DFT results

Within r2SCAN+rVV10, Hf₀.₅Zr₀.₅O₂ in the polar orthorhombic Pca2_1 structure with La replacing 6.25% and Si replacing 3.12% of the cations, charge-balanced by vacancies on 1.56% of the O sites (zero pressure, one Zr₁₅Hf₁₄La₂SiO₆₃ SQS) is found to have a V/N_cation of 34.32 Å3 and a mean polar shift of the anions from ideal fluorite positions of 0.236 Å. the monoclinic polymorph of Hf₀.₅Zr₀.₅O₂ (space group P21/c) (epitaxially strained to the (111) plane of the polar phase at -2% biaxial strain, in its own lowest-energy orientation, single Hf₁₆Zr₁₆O₆₄ SQS) was studied in LDA (remark: not checked against measurements; the monoclinic phase is strongly distorted), where its energy difference from the polar Pca2_1 film, E − E_film(Pca2_1) equals 18.6 meV per formula unit. an isolated pair of neutral In and Ba atoms (lowest electronic state found, classical scattering by the repulsive part of the potential, Ba striking In at rest, by laboratory energy) was studied in scalar-relativistic r2SCAN (remark: not checked against measurements), where its nuclear stopping power per unit atomic number density at 220 eV equals 645 eV Å², its nuclear stopping power per unit atomic number density at 659 eV equals 1210 eV Å², its nuclear stopping power per unit atomic number density at 2196 eV equals 2290 eV Å² and its nuclear stopping power per unit atomic number density at 6588 eV equals 3680 eV Å². gaseous Ir(MeCp)(cod)⁺ (doublet, cation of: (1,5-cyclooctadiene)(methylcyclopentadienyl)iridium) was studied in ωB97X-D3(BJ), where its ZPE equals 8.139 eV. Within scalar-relativistic PBE0, the Zn–Pt pair (neutral atoms, isolated) (lowest-lying state found, measured from the free-atom dissociation limit) (remark: not checked against measurements) is found to have a potential energy of interaction with the atoms 0.8 Å apart of 466.5 eV and a potential energy of interaction with the atoms 0.9 Å apart of 282.3 eV. Within r2SCAN+rVV10, (cyclopentadienyl)trimethoxohafnium adsorbed on methylated a-SiO₂ representing SiOCH, with surface densities of 2.8 nm⁻² for Si-CH₃ and 1.4 nm⁻² for OH (1.45 nm² supercell) (remark: one patch of a glass that a learned potential made; the slab may have a lower form) is found to have a closest O···Si contact, O of the molecule to Si of the surface of 1.73 Å, a closest Hf···O contact, Hf of the molecule to O of the surface of 2.16 Å, a maximum Hf-O bond strain in the molecule on adsorption of 16 % and a Q_Bader(adsorbate) of -0.05 e. a freestanding (010)-oriented ZrO₂ thin film 6 cation layers thick, cut from the ferroelectric orthorhombic Pca2_1 phase (top and bottom surfaces each with 1 adsorbed H₂O per 27 Å² cell, polar direction c) was studied in HSE06 on r2SCAN+rVV10 geometries (remark: not checked against measurements; sensitive to the arrangement of H; the k-mesh can miss a band edge), where its ionisation potential averaged over the two faces equals 7.65 eV, its mean electron affinity of the two faces equals 2.13 eV and its theoretical E_gap (counting any surface states) equals 5.52 eV. the gas-phase ion-pair formation e⁻ + GeH2(thf) → GeH2⁻ + THF⁺ + e⁻ (thf: tetrahydrofuran) was studied in CCSD(T)//ωB97X-D3(BJ) (remark: not checked against measurements), where its thermodynamic threshold energy at 0 K equals 9.12 eV. Within CCSD(T)//ωB97X-D3(BJ), the gas-phase dissociation CH2FCH2 → CH2FCH + H (parent molecule: 2-fluoroethyl radical) (remark: not checked against measurements; a ground state's spin is unsure) is found to have a bond strength (BDE, 0 K) of 4.63 eV. A surface C atom (bonded to 3 H, and to C of the adsorbate; 2.1 Å above the adsorbate-free surface's top heavy atom) beside reacted CO2 (turned into C2H3O2 (with CH3 from the slab, on Si)) on CH₃-terminated Si(111) (one CH₃ per surface Si atom) (surface concentration Γ = 0.87 nm⁻²) was studied in r2SCAN+rVV10 (remark: other products may be lower), where its C–H bond length equals 1.09 Å and its C–C(adsorbate) bond length equals 1.50 Å. Within CCSD(T)//ωB97X-D3(BJ), the gas-phase dissociation Rh(OMe)3 → Rh(OMe)2 + OCH3 (remark: not checked against measurements) is found to have a bond strength (BDE, 0 K) of 2.38 eV. Within RPBE, a single W adatom on clean RuAl(110) (remark: the same calculation in r2SCAN+rVV10 missed its lab check on barriers) is found to have a surface migration energy by the hopping mechanism, easiest direction of 1.576 eV. the gas-phase reaction Pb(NEt2)2 → Pb(NEt2) + NEt2 was studied in a collision-limit estimate on ωB97M(2)//PBE0-D3(BJ) (remark: not checked against measurements), where its upper-bound log10 k(p→∞) at 200 °C, with k in s⁻¹ equals -0.9, its upper-bound log10 k(p→∞) at 300 °C, with k in s⁻¹ equals 2.8 and its upper-bound log10 k(p→∞) at 400 °C, with k in s⁻¹ equals 5.4. An F atom (bonded to C; one of 7 alike) of intact adsorbed octafluorocyclobutane on clean α-Al₂O₃(0001) slab (surface concentration Γ = 0.73 nm⁻²) was studied in PBEsol ΔSCF on r2SCAN+rVV10 geometries (remark: its lab check passed, but had no case like this; less sure, as electrons probably drifted into a level that the hole pulls down), where its fluorine 1s ionisation energy referred to the adsorbate-free surface's vacuum level after calibration against a single measured line equals 694.56 eV. The reaction [C4H4N]* + Ru(tmm)(CO)3 → [C4H4N]Ru(tmm)(CO)2* + CO (Ru(tmm)(CO)3 = tricarbonyl(trimethylenemethane)ruthenium) at a full inhibitor layer of pyrrole (bound by pyrrole → C4H4N* + ½ H2; 3.9 per nm²) on clean TiN(100) (1.78 nm² supercell) was studied in rev-vdW-DF2//r2SCAN+rVV10 (remark: not checked against measurements; other bonds change too), where its energy of the adsorbed products relative to the separated reactants equals 0.81 eV and its overall reaction energy, separated reactants to separated products equals 0.97 eV. Within r2SCAN+rVV10 on r2SCAN geometries, an extra In atom in amorphous SiOₓ with x = 1.5 (charge +1, Fermi level at mid-gap, mean over cells' lowest sites) (remark: not checked against measurements; the glass is a bond-switching model) is found to have a dissolution energy relative to bulk In of 1.06 eV and an incorporation energy relative to an isolated In atom of -1.58 eV. A pair made of a N dopant on a C site and a F dopant on a C site (N_C–F_C) in 4H-silicon carbide (space group No. 186) (4H polytype, charge -1, spin 1/2, on the hexagonal site of C and the quasi-cubic site of C, about C1 symmetry, nucleus: C with 4 Si at 1.87 to 1.93 Å, 4.71 Å from the atom with the most spin) was studied in HSE06, where its isotropic ¹³C hyperfine coupling constant equals 37.6 MHz, its ¹³C anisotropic hyperfine parameter b (A∥ = a + 2b) equals 3.68 MHz, its Voronoi atomic spin population ρ equals 0.048 electrons, its site-projected net spin of s character (PAW sphere) equals 0.006 electrons and its local p-channel spin population (PAW-sphere projection) equals 0.018 electrons. Within rev-vdW-DF2, RuO(acac)* → Ru(acac)* + O* on the Ru(101̄5) surface (acac: acetylacetonate) (remark: this method puts whole depositions too far uphill) is found to have a ΔE_rxn (species adsorbed separately) of -0.33 eV. Within r²SCAN, an Ag dopant on a Zr site (Ag_Zr) in B1 zirconium mononitride (remark: not checked against measurements) is found to have a relaxation volume of 2.5 Å3, a strain derivative of the formation energy under tensile biaxial strain in the (001) plane of -64 meV/% and a dE_f/dε (uniaxial stress ∥ [100], tensile ε > 0) of -27 meV/%. Within r2SCAN-D4//ωB97X-D3(BJ), the gas-phase dissociative electron attachment e⁻ + LaHEt2 → LaEt2 + H⁻ (remark: not checked against measurements) is found to have a thermodynamic threshold energy at 0 K of 2.22 eV. Within r²SCAN, an O atom (bonded to 3 In; 3.26 Å from the defect) at an O vacancy holding one H (charge +1; as H on metal; the missing O was bonded to 4 In; nearest metals In at 2.2 Å, In at 2.3 Å, In at 2.5 Å, In at 2.5 Å and Ga at 3.5 Å) in InGaZnO₄ in a low-density amorphous state at 5.53 g/cm³ (remark: such values missed their lab check; a learned potential made the glass) is found to have a ¹⁷O C_Q of 5.21 MHz and an asymmetry parameter of the nuclear quadrupole interaction of 0.39. A C atom (bonded to 3 H and Si; one of 3 alike) of intact adsorbed SiMe3(OMe) on adsorbate-free Cu(111) (surface concentration Γ = 1.14 nm⁻²) was studied in r2SCAN ΔSCF on r2SCAN+rVV10 geometries (remark: its lab check passed, but had no case like this; the hole is probably overscreened in this small cell), where its C 1s core-electron binding energy (CEBE) from E_F on a scale anchored to one measured line equals 284.04 eV. Within ωB97M-V/SMD//B3LYP-D4, the second transition state in the aqueous cleavage of the Si-O bond of Si(CH3)3-OSiH3 (a cluster model of a low-k organosilicate) by water (helped by H2SO4) (3 further explicit waters, etchant at 1 mol/L, its parts already together, associative path; at this point: Si-O breaks and H transfer) is found to have a Si–O(leaving group) Wiberg bond index of 0.20, a charge of the central Si in Knizia's intrinsic atomic orbital scheme of 1.51 e and an IAO charge on the leaving O of -0.87 e. scission of surface-bound CH₃NH into surface-bound CH₃ and NH on Mo(110) was studied in rev-vdW-DF2 (remark: not checked against measurements), where its ΔE_rxn (species adsorbed separately) equals -1.33 eV.